In the lab, PbTiO3 (P4mm) shows an electronic permittivity of 6.25. r2SCAN predicts that macedonite (PTO) has an ε∞ (r2SCAN) of 5.94. r²SCAN+rVV10 predicts that rhombohedral K2NaBP2 in R-3m, #166 has a net magnetization of 0.00 μB per atom.